Relaxed structures from a DFT study of IrCp adsorbed on Ir(111) precovered with 3.9 N per nm²

They can include metastable forms and reference structures, such as a clean host or a free molecule. Learned potentials proposed many of the starting structures, and made any amorphous part.

A slab (C5H5Ir97N4), relaxed in rev-vdW-DF2 with the first 64 atoms held:
111
Lattice="10.9144 0 0 -5.4572 9.4522 0 0 0 30" pbc="T T F"
Ir 1.364 0.788 6
Ir 4.093 0.788 6
Ir 6.822 0.788 6
Ir 9.55 0.788 6
Ir 0 3.151 6
Ir 2.729 3.151 6
Ir 5.457 3.151 6
Ir 8.186 3.151 6
Ir -1.364 5.514 6
Ir 1.364 5.514 6
Ir 4.093 5.514 6
Ir 6.822 5.514 6
Ir -2.729 7.877 6
Ir 0 7.877 6
Ir 2.729 7.877 6
Ir 5.457 7.877 6
Ir 0 0 8.228
Ir 2.729 0 8.228
Ir 5.457 0 8.228
Ir 8.186 0 8.228
Ir -1.364 2.363 8.228
Ir 1.364 2.363 8.228
Ir 4.093 2.363 8.228
Ir 6.822 2.363 8.228
Ir -2.729 4.726 8.228
Ir 0 4.726 8.228
Ir 2.729 4.726 8.228
Ir 5.457 4.726 8.228
Ir -4.093 7.089 8.228
Ir -1.364 7.089 8.228
Ir 1.364 7.089 8.228
Ir 4.093 7.089 8.228
Ir 0 1.575 10.456
Ir 2.729 1.575 10.456
Ir 5.457 1.575 10.456
Ir 8.186 1.575 10.456
Ir -1.364 3.938 10.456
Ir 1.364 3.938 10.456
Ir 4.093 3.938 10.456
Ir 6.822 3.938 10.456
Ir -2.729 6.301 10.456
Ir 0 6.301 10.456
Ir 2.729 6.301 10.456
Ir 5.457 6.301 10.456
Ir -4.093 8.665 10.456
Ir -1.364 8.665 10.456
Ir 1.364 8.665 10.456
Ir 4.093 8.665 10.456
Ir 1.364 0.788 12.684
Ir 4.093 0.788 12.684
Ir 6.822 0.788 12.684
Ir 9.55 0.788 12.684
Ir 0 3.151 12.684
Ir 2.729 3.151 12.684
Ir 5.457 3.151 12.684
Ir 8.186 3.151 12.684
Ir -1.364 5.514 12.684
Ir 1.364 5.514 12.684
Ir 4.093 5.514 12.684
Ir 6.822 5.514 12.684
Ir -2.729 7.877 12.684
Ir 0 7.877 12.684
Ir 2.729 7.877 12.684
Ir 5.457 7.877 12.684
Ir 4.093 2.363 14.848
Ir 0 4.724 14.845
Ir 2.735 9.45 14.846
Ir 5.463 0.008 14.9
Ir -1.353 2.354 14.928
Ir 1.373 2.369 14.895
Ir 6.819 2.355 14.91
Ir -2.721 4.723 14.896
Ir 2.723 4.714 14.893
Ir 5.468 4.712 14.926
Ir -4.092 7.087 14.86
Ir -1.364 7.071 14.902
Ir 1.378 7.086 14.926
Ir 4.102 7.088 14.9
Ir -2.721 9.448 14.932
Ir 5.46 9.442 14.902
Ir 0.047 1.551 17.073
Ir 5.462 1.573 17.138
Ir 1.372 3.934 17.142
Ir 6.874 3.925 17.104
Ir -2.697 6.298 17.142
Ir 2.769 6.272 17.069
Ir -1.314 8.628 17.074
Ir 4.103 8.659 17.144
Ir 2.687 1.549 17.174
Ir 8.181 1.624 17.164
Ir -1.388 3.904 17.161
Ir 4.072 3.974 17.16
Ir 0.014 6.348 17.166
Ir 5.395 6.276 17.173
Ir 1.323 8.648 17.166
Ir -4.094 8.731 17.183
N 8.186 0.004 18.276
N 4.089 2.363 18.282
N 0.003 4.724 18.283
N -4.093 7.131 18.33
Ir 6.832 5.455 19.331
H 6.82 2.571 20.032
C 6.841 3.552 20.5
H -1.874 4.021 20.588
H 4.66 4.044 20.699
C 8.016 4.32 20.796
C 5.695 4.336 20.855
C 6.159 5.581 21.412
C 7.598 5.571 21.376
H -2.656 6.368 21.706
H 5.529 6.389 21.775

A slab (C5H5Ir97N4), relaxed in rev-vdW-DF2 with the first 64 atoms held:
111
Lattice="10.9144 0 0 -5.4572 9.4522 0 0 0 30" pbc="T T F"
Ir 1.364 0.788 6
Ir 4.093 0.788 6
Ir 6.822 0.788 6
Ir 9.55 0.788 6
Ir 0 3.151 6
Ir 2.729 3.151 6
Ir 5.457 3.151 6
Ir 8.186 3.151 6
Ir -1.364 5.514 6
Ir 1.364 5.514 6
Ir 4.093 5.514 6
Ir 6.822 5.514 6
Ir -2.729 7.877 6
Ir 0 7.877 6
Ir 2.729 7.877 6
Ir 5.457 7.877 6
Ir 0 0 8.228
Ir 2.729 0 8.228
Ir 5.457 0 8.228
Ir 8.186 0 8.228
Ir -1.364 2.363 8.228
Ir 1.364 2.363 8.228
Ir 4.093 2.363 8.228
Ir 6.822 2.363 8.228
Ir -2.729 4.726 8.228
Ir 0 4.726 8.228
Ir 2.729 4.726 8.228
Ir 5.457 4.726 8.228
Ir -4.093 7.089 8.228
Ir -1.364 7.089 8.228
Ir 1.364 7.089 8.228
Ir 4.093 7.089 8.228
Ir 0 1.575 10.456
Ir 2.729 1.575 10.456
Ir 5.457 1.575 10.456
Ir 8.186 1.575 10.456
Ir -1.364 3.938 10.456
Ir 1.364 3.938 10.456
Ir 4.093 3.938 10.456
Ir 6.822 3.938 10.456
Ir -2.729 6.301 10.456
Ir 0 6.301 10.456
Ir 2.729 6.301 10.456
Ir 5.457 6.301 10.456
Ir -4.093 8.665 10.456
Ir -1.364 8.665 10.456
Ir 1.364 8.665 10.456
Ir 4.093 8.665 10.456
Ir 1.364 0.788 12.684
Ir 4.093 0.788 12.684
Ir 6.822 0.788 12.684
Ir 9.55 0.788 12.684
Ir 0 3.151 12.684
Ir 2.729 3.151 12.684
Ir 5.457 3.151 12.684
Ir 8.186 3.151 12.684
Ir -1.364 5.514 12.684
Ir 1.364 5.514 12.684
Ir 4.093 5.514 12.684
Ir 6.822 5.514 12.684
Ir -2.729 7.877 12.684
Ir 0 7.877 12.684
Ir 2.729 7.877 12.684
Ir 5.457 7.877 12.684
Ir 1.37 7.081 14.845
Ir 0.01 0.006 14.909
Ir 2.711 0.002 14.898
Ir -1.354 2.368 14.903
Ir 1.362 2.36 14.853
Ir 4.098 2.372 14.912
Ir 6.832 2.368 14.922
Ir -2.73 4.728 14.903
Ir 0.029 4.716 14.895
Ir 2.737 4.727 14.916
Ir 5.475 4.727 14.869
Ir -1.36 7.089 14.914
Ir 4.107 7.078 14.939
Ir 6.822 7.078 14.861
Ir 0.003 9.44 14.871
Ir 2.743 9.429 14.878
Ir 5.437 1.511 17.078
Ir 8.114 1.491 17.099
Ir 1.386 3.93 17.133
Ir -1.365 4.042 17.083
Ir 2.742 6.288 17.144
Ir -4.093 8.693 17.146
Ir -1.36 8.708 17.061
Ir 4.104 8.692 17.061
Ir 2.768 1.546 17.161
Ir 4.111 3.923 17.151
Ir -2.668 6.318 17.169
Ir -0.027 6.27 17.156
Ir 1.361 8.7 17.153
Ir -0.089 1.563 17.269
Ir 6.9 3.854 17.253
Ir 5.432 6.308 17.257
N 1.398 2.363 18.294
N 5.466 4.615 18.347
N 1.357 7.097 18.276
N -3.984 7.156 18.32
Ir 8.843 2.784 19.119
H -0.382 1.234 20.925
C 7.639 2.942 20.939
H 6.561 3.079 20.894
C -0.994 3.406 20.931
H -0.04 3.924 20.885
C -2.292 4.009 20.913
H -2.51 5.072 20.856
H 7.874 0.706 21.006
C 8.33 1.692 21.01
C 9.735 1.973 20.954

A slab (C5H5Ir97N4), relaxed in rev-vdW-DF2 with the first 64 atoms held:
111
Lattice="10.9144 0 0 -5.4572 9.4522 0 0 0 30" pbc="T T F"
Ir 1.364 0.788 6
Ir 4.093 0.788 6
Ir 6.822 0.788 6
Ir 9.55 0.788 6
Ir 0 3.151 6
Ir 2.729 3.151 6
Ir 5.457 3.151 6
Ir 8.186 3.151 6
Ir -1.364 5.514 6
Ir 1.364 5.514 6
Ir 4.093 5.514 6
Ir 6.822 5.514 6
Ir -2.729 7.877 6
Ir 0 7.877 6
Ir 2.729 7.877 6
Ir 5.457 7.877 6
Ir 0 0 8.228
Ir 2.729 0 8.228
Ir 5.457 0 8.228
Ir 8.186 0 8.228
Ir -1.364 2.363 8.228
Ir 1.364 2.363 8.228
Ir 4.093 2.363 8.228
Ir 6.822 2.363 8.228
Ir -2.729 4.726 8.228
Ir 0 4.726 8.228
Ir 2.729 4.726 8.228
Ir 5.457 4.726 8.228
Ir -4.093 7.089 8.228
Ir -1.364 7.089 8.228
Ir 1.364 7.089 8.228
Ir 4.093 7.089 8.228
Ir 0 1.575 10.456
Ir 2.729 1.575 10.456
Ir 5.457 1.575 10.456
Ir 8.186 1.575 10.456
Ir -1.364 3.938 10.456
Ir 1.364 3.938 10.456
Ir 4.093 3.938 10.456
Ir 6.822 3.938 10.456
Ir -2.729 6.301 10.456
Ir 0 6.301 10.456
Ir 2.729 6.301 10.456
Ir 5.457 6.301 10.456
Ir -4.093 8.665 10.456
Ir -1.364 8.665 10.456
Ir 1.364 8.665 10.456
Ir 4.093 8.665 10.456
Ir 1.364 0.788 12.684
Ir 4.093 0.788 12.684
Ir 6.822 0.788 12.684
Ir 9.55 0.788 12.684
Ir 0 3.151 12.684
Ir 2.729 3.151 12.684
Ir 5.457 3.151 12.684
Ir 8.186 3.151 12.684
Ir -1.364 5.514 12.684
Ir 1.364 5.514 12.684
Ir 4.093 5.514 12.684
Ir 6.822 5.514 12.684
Ir -2.729 7.877 12.684
Ir 0 7.877 12.684
Ir 2.729 7.877 12.684
Ir 5.457 7.877 12.684
Ir 2.733 -0.001 14.922
Ir -1.351 2.368 14.909
Ir 1.373 2.37 14.905
Ir 4.091 2.366 14.856
Ir 6.814 2.362 14.894
Ir -2.721 4.73 14.894
Ir 0.007 4.732 14.857
Ir 2.72 4.724 14.913
Ir 5.462 4.713 14.917
Ir -1.354 7.068 14.926
Ir 1.363 7.081 14.869
Ir 4.094 7.074 14.913
Ir 6.821 7.085 14.863
Ir -5.442 9.442 14.879
Ir -0.005 9.449 14.905
Ir 2.728 9.439 14.888
Ir 0.01 1.519 17.075
Ir 8.186 1.564 17.082
Ir 1.367 3.897 17.145
Ir 6.874 3.915 17.098
Ir 4.081 3.963 17.149
Ir -2.697 6.285 17.142
Ir -1.347 8.65 17.061
Ir 4.107 8.706 17.059
Ir 2.695 1.546 17.17
Ir 5.515 1.554 17.159
Ir -1.398 3.879 17.155
Ir -0.014 6.318 17.239
Ir 2.792 6.306 17.168
Ir 5.405 6.266 17.166
Ir -4.085 8.725 17.178
Ir 1.39 8.725 17.16
N 4.104 2.346 18.273
N -0.003 4.601 18.309
N -4.1 7.132 18.334
N 1.471 7.149 18.311
Ir 6.825 5.449 19.329
H 7.153 2.589 20.035
C 7.011 3.561 20.501
H 4.774 3.757 20.535
C 5.748 4.185 20.766
H -1.797 4.312 20.753
C 8.05 4.472 20.886
C 6.001 5.476 21.354
C 7.429 5.652 21.427
H 5.246 6.191 21.671
H -2.963 6.53 21.797

A slab (C5H5Ir97N4), relaxed in rev-vdW-DF2 with the first 64 atoms held:
111
Lattice="10.9144 0 0 -5.4572 9.4522 0 0 0 30" pbc="T T F"
Ir 1.364 0.788 6
Ir 4.093 0.788 6
Ir 6.822 0.788 6
Ir 9.55 0.788 6
Ir 0 3.151 6
Ir 2.729 3.151 6
Ir 5.457 3.151 6
Ir 8.186 3.151 6
Ir -1.364 5.514 6
Ir 1.364 5.514 6
Ir 4.093 5.514 6
Ir 6.822 5.514 6
Ir -2.729 7.877 6
Ir 0 7.877 6
Ir 2.729 7.877 6
Ir 5.457 7.877 6
Ir 0 0 8.228
Ir 2.729 0 8.228
Ir 5.457 0 8.228
Ir 8.186 0 8.228
Ir -1.364 2.363 8.228
Ir 1.364 2.363 8.228
Ir 4.093 2.363 8.228
Ir 6.822 2.363 8.228
Ir -2.729 4.726 8.228
Ir 0 4.726 8.228
Ir 2.729 4.726 8.228
Ir 5.457 4.726 8.228
Ir -4.093 7.089 8.228
Ir -1.364 7.089 8.228
Ir 1.364 7.089 8.228
Ir 4.093 7.089 8.228
Ir 0 1.575 10.456
Ir 2.729 1.575 10.456
Ir 5.457 1.575 10.456
Ir 8.186 1.575 10.456
Ir -1.364 3.938 10.456
Ir 1.364 3.938 10.456
Ir 4.093 3.938 10.456
Ir 6.822 3.938 10.456
Ir -2.729 6.301 10.456
Ir 0 6.301 10.456
Ir 2.729 6.301 10.456
Ir 5.457 6.301 10.456
Ir -4.093 8.665 10.456
Ir -1.364 8.665 10.456
Ir 1.364 8.665 10.456
Ir 4.093 8.665 10.456
Ir 1.364 0.788 12.684
Ir 4.093 0.788 12.684
Ir 6.822 0.788 12.684
Ir 9.55 0.788 12.684
Ir 0 3.151 12.684
Ir 2.729 3.151 12.684
Ir 5.457 3.151 12.684
Ir 8.186 3.151 12.684
Ir -1.364 5.514 12.684
Ir 1.364 5.514 12.684
Ir 4.093 5.514 12.684
Ir 6.822 5.514 12.684
Ir -2.729 7.877 12.684
Ir 0 7.877 12.684
Ir 2.729 7.877 12.684
Ir 5.457 7.877 12.684
Ir 8.186 0 14.848
Ir -4.093 7.089 14.844
Ir 2.731 -0.001 14.932
Ir 5.471 0.01 14.899
Ir 6.82 2.346 14.899
Ir -1.351 2.358 14.925
Ir 1.368 2.374 14.9
Ir 4.09 2.365 14.854
Ir -2.73 4.73 14.895
Ir 0.005 4.723 14.86
Ir 2.721 4.717 14.9
Ir 5.459 4.724 14.932
Ir -1.368 7.088 14.895
Ir 1.375 7.08 14.925
Ir 4.099 7.1 14.896
Ir 5.451 9.442 14.897
Ir 0.032 1.544 17.071
Ir 5.477 1.564 17.132
Ir 6.863 3.905 17.073
Ir -2.73 6.302 17.141
Ir 2.772 6.289 17.071
Ir -1.314 8.645 17.073
Ir 4.094 8.664 17.147
Ir 2.682 1.532 17.174
Ir 8.187 1.625 17.164
Ir -1.414 3.923 17.156
Ir 1.369 3.936 17.208
Ir 4.107 4.001 17.174
Ir 5.412 6.287 17.165
Ir -0.012 6.352 17.156
Ir 1.322 8.639 17.164
Ir -4.104 8.711 17.165
N 8.181 0.003 18.281
N 4.147 2.332 18.325
N -0.083 4.774 18.291
N 6.81 7.095 18.277
Ir 2.744 3.141 19.406
H 0.017 3.164 20.435
H 1.374 5.502 20.43
C 1.039 3.303 20.773
C 1.761 4.545 20.77
C 1.924 2.277 21.261
C 3.092 4.287 21.256
H 3.89 5.019 21.345
H 1.683 1.221 21.355
C 3.184 2.889 21.567
H 4.075 2.373 21.919

A slab (C5H5Ir97N4), relaxed in rev-vdW-DF2 with the first 64 atoms held:
111
Lattice="10.9144 0 0 -5.4572 9.4522 0 0 0 30" pbc="T T F"
Ir 1.364 0.788 6
Ir 4.093 0.788 6
Ir 6.822 0.788 6
Ir 9.55 0.788 6
Ir 0 3.151 6
Ir 2.729 3.151 6
Ir 5.457 3.151 6
Ir 8.186 3.151 6
Ir -1.364 5.514 6
Ir 1.364 5.514 6
Ir 4.093 5.514 6
Ir 6.822 5.514 6
Ir -2.729 7.877 6
Ir 0 7.877 6
Ir 2.729 7.877 6
Ir 5.457 7.877 6
Ir 0 0 8.228
Ir 2.729 0 8.228
Ir 5.457 0 8.228
Ir 8.186 0 8.228
Ir -1.364 2.363 8.228
Ir 1.364 2.363 8.228
Ir 4.093 2.363 8.228
Ir 6.822 2.363 8.228
Ir -2.729 4.726 8.228
Ir 0 4.726 8.228
Ir 2.729 4.726 8.228
Ir 5.457 4.726 8.228
Ir -4.093 7.089 8.228
Ir -1.364 7.089 8.228
Ir 1.364 7.089 8.228
Ir 4.093 7.089 8.228
Ir 0 1.575 10.456
Ir 2.729 1.575 10.456
Ir 5.457 1.575 10.456
Ir 8.186 1.575 10.456
Ir -1.364 3.938 10.456
Ir 1.364 3.938 10.456
Ir 4.093 3.938 10.456
Ir 6.822 3.938 10.456
Ir -2.729 6.301 10.456
Ir 0 6.301 10.456
Ir 2.729 6.301 10.456
Ir 5.457 6.301 10.456
Ir -4.093 8.665 10.456
Ir -1.364 8.665 10.456
Ir 1.364 8.665 10.456
Ir 4.093 8.665 10.456
Ir 1.364 0.788 12.684
Ir 4.093 0.788 12.684
Ir 6.822 0.788 12.684
Ir 9.55 0.788 12.684
Ir 0 3.151 12.684
Ir 2.729 3.151 12.684
Ir 5.457 3.151 12.684
Ir 8.186 3.151 12.684
Ir -1.364 5.514 12.684
Ir 1.364 5.514 12.684
Ir 4.093 5.514 12.684
Ir 6.822 5.514 12.684
Ir -2.729 7.877 12.684
Ir 0 7.877 12.684
Ir 2.729 7.877 12.684
Ir 5.457 7.877 12.684
Ir -2.722 4.728 14.841
Ir 0.006 -0.001 14.917
Ir 2.733 0.007 14.861
Ir 1.374 2.36 14.886
Ir 4.094 2.358 14.915
Ir 6.841 2.355 14.894
Ir 9.542 2.36 14.895
Ir 2.73 4.734 14.908
Ir 5.475 4.745 14.877
Ir 0.002 4.75 14.895
Ir -4.082 7.085 14.916
Ir -1.36 7.088 14.92
Ir 1.373 7.092 14.866
Ir 4.074 7.086 14.905
Ir 0.007 9.441 14.933
Ir 2.729 9.433 14.859
Ir 0.008 1.584 17.062
Ir 5.508 1.577 17.071
Ir 8.21 1.559 17.146
Ir -1.307 3.894 17.149
Ir 1.295 3.861 17.078
Ir 4.215 3.885 17.092
Ir -2.715 6.29 17.147
Ir 0.005 6.288 17.135
Ir 5.436 6.309 17.073
Ir -1.354 8.657 17.149
Ir 6.801 3.889 17.157
Ir -4.114 8.624 17.17
Ir 1.348 8.646 17.248
Ir 4.166 8.62 17.163
Ir 2.751 1.649 17.251
Ir 2.789 6.172 17.283
N 8.318 0.016 18.314
N 8.202 4.685 18.264
N -2.73 9.424 18.299
N 1.355 6.963 18.355
Ir 2.734 3.849 19.121
H 3.694 1.762 20.902
H 1.024 2.269 20.863
C 3.237 2.748 20.941
C 1.811 3.017 20.914
C 1.634 4.437 20.933
H 0.689 4.971 20.884
H 3.147 6.107 20.921
C 3.93 3.998 21.01
H 5.008 4.135 21.008
C 2.945 5.039 20.956
